O₆Sr₂TiV in P4/mmm, No. 123
functional: PBEsol
energy of formation: -3.07 eV per atom

AgNbP₂Se₆ in C2, No. 5
functional: PBE+D3(BJ)
energy of formation: -0.19 eV per atom